| formula | space group | case | method | remark | result |
|---|---|---|---|---|---|
| tetragonal (P42/nmc) ZrO2 with uncompensated vacancies on 1.56% of the O sites | - | clamped to the polar phase's (001) plane at -2% biaxial strain, in its own lowest orientation, Zr32O63 cell | r²SCAN | the same calculation in r2SCAN+rVV10 missed its lab check | orientationally averaged static dielectric constant, clamped cell 43.0; out-of-plane static permittivity at fixed strain, fourfold axis in plane 60.1; smallest principal static relative permittivity, strain-clamped 18.3; middle eigenvalue of the static dielectric tensor at fixed strain 50.6; greatest principal value of the static relative permittivity tensor at zero strain change 60.1 |
| pre-reaction complex of the gas-phase insertion TaI5 + SiCl2 → Ta(SiCl2I)I4 | - | singlet | ωB97X-D3(BJ) | - | molar entropy at 298 K and 1 bar referenced to the isolated reactants -168.4 J/(mol K); Ta–Cl distance for the extra bond between the two reactants 2.55 angstrom; Ta–Cl Mayer BO (additional inter-reactant bond) 0.58; net charge of the first reactant fragment from Hirshfeld population analysis 0.08 e |
| polar o-phase (Pca21) HfO2 (111) film with 5 layers of metal ions and vacuum on both sides | - | polar axis c, with 4 H2O taken up on each face per 45 Å² cell | r2SCAN on r2SCAN+rVV10 geometries | not checked against measurements; some molecules are loosely bound and turn easily; sensitive to the arrangement of H | vacuum level of the positively polarized surface relative to the negatively polarized surface -1.77 eV |
| elementary step SiCH3(ads) + H(ads) → CH4(ads) + Si(ads) on Ir(111) | - | - | rev-vdW-DF2 | this method missed its lab check | activation energy relative to the separately adsorbed reactants 2.16 eV |
| the gas-phase dissociative electron attachment e⁻ + TaO(OH)3 → Ta(OH)3 + O⁻ | - | - | B2GP-PLYP-D3(BJ)//ωB97X-D3(BJ) | not checked against measurements | thermochemical threshold at 0 K 6.79 eV |
| FeAl | Pm-3m | - | r²SCAN | - | Bader charge of Al (on the site beside 8 Fe and 6 Al) 1.93 e; Bader charge of Fe (on the site beside 8 Al and 6 Fe) -1.93 e |
| amorphous In-Zn-O with In:Zn = 1:3 | - | O atom (bonded to 1 In and 3 Zn; 3.35 Å from the defect) at an O vacancy (charge 0; the missing O was bonded to 1 In and 3 Zn; nearest metals Zn at 1.6 Å, Zn at 1.8 Å, In at 1.9 Å, Zn at 3.1 Å and Zn at 3.2 Å) | LAK on r2SCAN geometries | such values missed their lab check; a learned potential made the glass; it may ionize in a larger cell | ¹⁷O quadrupole coupling C_Q (eQV_zz/h) 1.41 MHz |
| PF2 + H channel of gas-phase PHF2 dissociation | - | - | ωB97M-V//ωB97X-D3(BJ) | not checked against measurements | BDE(0 K) 3.15 eV |
| α-AlF3(01-12) with a single AlF3 ad-unit | - | reaction Al* + 3 F* + 2 CH3SH(g) → AlF(SCH3)2(g) + 2 HF(g) at the added Al atom (originally bonded to 5 F), 1.92 nm² cell | RPBE//r2SCAN+rVV10 | r2SCAN+rVV10 missed its lab check on which materials etch | total reaction energy per atom removed 3.25 eV |
| amorphous Si3N4 with 4.3 NH2 and 4.3 NH per nm² | - | reaction Mo(CO)6 → MoC6O6(NH2)* (in which the surface's Si-N bond parts, with what it took from the surface in brackets) at a full inhibitor layer of butylamine (bound by BuNH2 → C4H11N*; 1.7 per nm²), 1.16 nm² cell, gas at 10 Pa | transition-state theory on r2SCAN+rVV10 | not checked against measurements; its edge-sharing tetrahedra may be unusually reactive; one patch of a glass that a learned potential made; the product can fall back, so it assumes a further step that takes 1 s; the slab has a lower form; with estimated vibrations | log10 of the net rate per site in s⁻¹ at 150 °C, ignoring competing reactions -8.6; log10 of the net rate per site in s⁻¹ at 250 °C, ignoring competing reactions -7.5; log10 of the net rate per site in s⁻¹ at 350 °C, ignoring competing reactions -7.6 |
| low-density a-InGaZnO4 (ρ = 5.24 g/cm³) | - | Ga atom (bonded to 4 O; 3.85 Å from the defect) at an O vacancy holding one H (charge +1; as H on metal; the missing O was bonded to 1 In, 1 Ga and 1 Zn; nearest metals Zn at 1.9 Å, In at 2.2 Å, Zn at 2.7 Å, Ga at 2.9 Å and In at 3.2 Å) | r²SCAN | not checked against measurements; a learned potential made the glass; without the cell's charged background, about 0.2 eV higher per unit of positive charge; with the core hole its sign may differ | initial-state Ga 1s core-level binding energy shift relative to the Ga average in the defect-free film 0.14 eV; initial-state Ga 1s core-level shift (CLS) from the same atom's binding energy in the pristine structure 0.06 eV |
| amorphous In-Ga-O with In:Ga = 1:1 | - | Ga atom (neighbours O at 1.86, 1.86, 1.90, 1.91 and 2.13 Å; nearest metal In at 2.99 Å; 3.01 Å from the defect) at an O vacancy (charge +2; the missing O was bonded to 1 In and 2 Ga; nearest metals Ga at 1.7 Å, Ga at 1.8 Å, In at 2.1 Å, Ga at 3.0 Å and Ga at 3.2 Å) | HSE06 on r2SCAN geometries | such values missed their lab check; a learned potential made the glass | NQCC C_Q for Ga-71 8.0 MHz; asymmetry parameter η of the electric field gradient tensor 0.81 |
| amorphous ZrO2 | - | reaction Zr-O + HCl → Zr-Cl + H-O of one molecule with one Zr-O bond, at one 2 Å bond picked for a low transition state, with the attacked Zr bonded to 6 O, and the leaving O to 2 Zr at an angle of 146° to the bond, with the molecule beside it, before it reacts | r2SCAN+rVV10 | a learned potential made the glass; other bonds change too | Zr(attacked)–O(leaving) distance 2.08 angstrom; Zr(attacked)–Cl(molecule) distance 3.39 angstrom; d(Cl_molecule–H_transferred) 1.30 angstrom; leaving O–transferred H separation 2.05 angstrom |
| Pca2₁ Hf0.5Zr0.5O2 with 6.25% Ga on cation sites, compensated by vacancies on 1.56% of O sites | - | stress-free, one quasi-random Hf15Zr15Ga2O63 cell | LDA | not checked against measurements | one third of the trace of the optical dielectric tensor 5.26 |
| polar orthorhombic (Pca21) HfO2 with Ce on 6.25% of the cation sites | - | (111) film at -1% biaxial strain, one quasi-random Hf30Ce2O64 cell, uniform polarization reversal with oxygen crossing the cation planes, through Pbcm | LDA | not checked against measurements | barrier height for polarization switching 153.5 meV per formula unit; energy of the polarization-reversed state with respect to the starting state, for a fixed dopant arrangement 3.0 meV per formula unit; half the switched polarization along c 68.2 μC/cm2 |
| adsorbed layer of Br atoms on Mo(110) | - | 1.12 nm² cell | RPBE//rev-vdW-DF2 | - | adsorbate formation energy averaged over the layer, 8.0 nm⁻², with the chemical potential set by Br2(g) -1.93 eV; adsorbate formation energy averaged over the layer, 8.9 nm⁻², with the chemical potential set by Br2(g) -1.75 eV; adsorbate formation energy averaged over the layer, 10.7 nm⁻², with the chemical potential set by Br2(g) -1.40 eV |
| an isolated pair of neutral Kr and La atoms | - | lowest electronic state found, classical scattering by the repulsive part of the potential, Kr striking La at rest, by laboratory energy | scalar-relativistic r2SCAN | not checked against measurements | nuclear contribution to the stopping cross section at 160 eV 438 eV Å²; nuclear contribution to the stopping cross section at 481 eV 791 eV Å²; nuclear contribution to the stopping cross section at 1603 eV 1400 eV Å²; nuclear contribution to the stopping cross section at 4810 eV 2210 eV Å² |
| gaseous IrMe(CO)2⁻ | - | doublet, anion of: dicarbonyl(methyl)iridium | ωB97X-D3(BJ) | - | energy of zero-point vibrations 1.376 eV |
| (110) facet of RhAl, Al/Rh-terminated, with adsorbed NH2 | - | 1.01 nm² cell | RPBE//rev-vdW-DF2 | not checked against measurements; the surface itself rearranges; at best metastable in rev-vdW-DF2 | ΔEf per adsorbate at 14.8 nm^-2 vs. NH3(g) and H2(g), mean 0.81 eV |
| W(110) (clean surface) | - | reaction [C2H3O2]* + HfCpCl3 → Cl* + [C2H3O2]Hf(C5H5)Cl2* (HfCpCl3 = trichloro(cyclopentadienyl)hafnium) at a full inhibitor layer of acetic acid (bound by AcOH → C2H3O2* + ½ H2; 7.4 per nm²), 1.48 nm² cell | rev-vdW-DF2//r2SCAN+rVV10 | not checked against measurements; from a constrained structure, not a true saddle | ETS − E(separated reactants) 4.21 eV; barrier height measured from the adsorbed state 4.72 eV |
| hafnium silicide HfSi | Pnma | V_Si | RPBE + transition-state theory with r2SCAN vibrations | the same calculation in r2SCAN missed its lab check on diffusion in compounds | lg D of the migrating defect in the [001] direction (c axis), D in cm² s⁻¹, 300 °C -29.4 |
| H-containing amorphous SiBCN (8 at.% H, simulated as Si28B24N54C8H10) | - | reaction B-C + H2 → B-H + H-C of one molecule with one B-C bond, at one 1.61 Å bond picked as typical, with the attacked B bonded to 2 N and 1 C, and the leaving C to 1 B and 3 Si at angles of 102°, 110° and 132° to the bond, at the transition state | r2SCAN+rVV10 | the glass is a bond-switching model; other bonds change too | atoms-in-molecules (AIM) charge on the B undergoing attack 2.15 e; atoms-in-molecules (AIM) net charge of the leaving carbon -2.44 e; net atomic charge of the molecule's attacking H from Bader analysis -0.32 e; net atomic charge of the transferred H from Bader analysis 0.04 e |
| zincblende SiGe | F-43m | (V_Si + P_Si) complex, an ordered alloy, charge 0, spin 1/2, about C1 symmetry, nucleus: Ge with 1 P at 2.44 Å and 2 Si at 2.48 to 2.49 Å, 3.48 Å from the atom with the most spin | r2SCAN on HSE06 geometries | the ground state is unsure | Voronoi spin population of the atom 0.031 electrons |
| SiClN(CH3)2(ads) → N(CH3)2(ads) + SiCl(ads) on TiSi(210) (Si termination, cell axes b < c < a) | - | - | harmonic transition-state theory on RPBE//rev-vdW-DF2 | the saddle has no imaginary mode on a rigid slab | 200 °C forward rate constant, log10(k/s⁻¹) 4.5; 300 °C forward rate constant, log10(k/s⁻¹) 6.2; 400 °C forward rate constant, log10(k/s⁻¹) 7.3; lg(k_rev/s⁻¹) at 300 °C, site-normalised, unit coverages 11.8 |